## tetragonal Pt6VZr in P4/mmm, no. 123, neutral zirconium-site vacancy, 32 atoms per supercell, pure elements as reference
r2SCAN results
ΔEf: 4.54 eV